First-principles data

β-gallium oxide (space group C2/m, no. 12), P interstitial, charge +5, no free-carrier scattering, 1e20 defects/cm³, averaged over directions by r2SCAN + T-matrix and Boltzmann transport (remark: this method missed its lab check on dopants that give free carriers; the defect's scattering is probably a little low; rough, as a distortion around the defect is nearly unstable) -> κ_L (300 K, massless defect, IFC perturbation only) 8.45 W/(m K)
4H-silicon carbide, Pt interstitial, 4H polytype, neutral, 1e20 defects/cm³, averaged over directions by r2SCAN + T-matrix and Boltzmann transport (remark: this method missed its lab check) -> κ_L (300 K, massless defect, IFC perturbation only) 153 W/(m K)
zinc-blende Ge0.5Si0.5 (space group F-43m, no. 216), Cr interstitial, ordered model, charge +1, 5 unpaired electrons, no free-carrier scattering by PBEsol (partly with r2SCAN force constants) + T-matrix and Boltzmann transport (remark: the same calculation in r2SCAN missed its lab check on dopants that give free carriers; leaves out scattering by the defect's spin or reorientation; the real, disordered material conducts heat much less well) -> κ_L at room temperature with 1 × 10¹⁷ defects/cm³ 109 W/(m K), lattice thermal conductivity (LTC) with 1 × 10^18 defects/cm^3 at room temperature 107 W/(m K), lattice heat conductivity for 1 × 10¹⁹ defects per cubic centimeter at room temperature 92.5 W/(m K), lattice heat conductivity for 1 × 10²⁰ defects per cubic centimetre at room temperature 54.4 W/(m K), 300 K lattice thermal conductivity at a defect density of 1E21 cm-3 22.5 W/(m K)
ZnTe (space group F-43m), N on Te's site, charge -1, no free-carrier scattering by r2SCAN + T-matrix and Boltzmann transport (remark: this method missed its lab check on dopants that give free carriers; the defect's scattering is probably a little low) -> κ_L at room temperature with 1 × 10¹⁷ defects/cm³ 18.1 W/(m K), lattice thermal conductivity (LTC) with 1 × 10^18 defects/cm^3 at room temperature 18.0 W/(m K), lattice heat conductivity for 1 × 10¹⁹ defects per cubic centimeter at room temperature 17.0 W/(m K), lattice heat conductivity for 1 × 10²⁰ defects per cubic centimetre at room temperature 12.4 W/(m K), 300 K lattice thermal conductivity at a defect density of 1E21 cm-3 5.14 W/(m K)
carbon (space group Fd-3m, no. 227), Ar interstitial, neutral, 1e20 defects/cm³ by PBEsol (partly with r2SCAN force constants) + T-matrix and Boltzmann transport (remark: the same calculation in r2SCAN missed its lab check; from a small supercell, whose images affect the defect strongly) -> κ_L (300 K, massless defect, IFC perturbation only) 907 W/(m K)
monoclinic zirconia, H atom occupying an O lattice site, threefold O site, charge -1, no free-carrier scattering, 1e20 defects/cm³, averaged over directions by PBEsol (partly with r2SCAN force constants) + T-matrix and Boltzmann transport (remark: the same calculation in r2SCAN missed its lab check on dopants that give free carriers; the defect's scattering is probably a little low; the change in the bonds probably reaches beyond the atoms calculated; the host's anharmonic force constants fit less well than usual; rough, as an atom is too loosely held to be harmonic; sensitive to a small gap between the defect's levels) -> κ_L (300 K, defect IFC perturbation only) 8.97 W/(m K)
wurtzite aluminum nitride, Co interstitial, charge +1, 2 unpaired electrons, no free-carrier scattering, averaged over directions by HSE06 (partly with r2SCAN force constants) + T-matrix and Boltzmann transport (remark: the same calculation in r2SCAN missed its lab check on dopants that give free carriers; the defect's scattering is probably a little low; leaves out scattering by the defect's spin or reorientation) -> κ_L at room temperature with 1 × 10¹⁷ defects/cm³ 339 W/(m K), lattice thermal conductivity (LTC) with 1 × 10^18 defects/cm^3 at room temperature 333 W/(m K), lattice heat conductivity for 1 × 10¹⁹ defects per cubic centimeter at room temperature 287 W/(m K), lattice heat conductivity for 1 × 10²⁰ defects per cubic centimetre at room temperature 156 W/(m K), 300 K lattice thermal conductivity at a defect density of 1E21 cm-3 53.4 W/(m K)
zinc-blende InP (space group F-43m), interstitial C, charge +2, no free-carrier scattering, 1e20 defects/cm³ by HSE06 (partly with r2SCAN force constants) + T-matrix and Boltzmann transport (remark: the same calculation in r2SCAN missed its lab check on dopants that give free carriers; the defect's scattering is probably a little low; from a small supercell, whose images affect the defect strongly) -> κ_ph at room temperature for a 20 nm phonon-boundary scattering length 3.31 W/(m K), κ_ph at room temperature for a 100 nm phonon-boundary scattering length 5.98 W/(m K), κ_ph at room temperature for a 1000 nm phonon-boundary scattering length 9.27 W/(m K)